DFT results

* BiScO3 (bismuth scandate) (Pm-3m), under 5 GPa: AM05 (remark: doubtful: it includes the strain energy of another functional's geometry) H − H(R3c) 311.5 meV/atom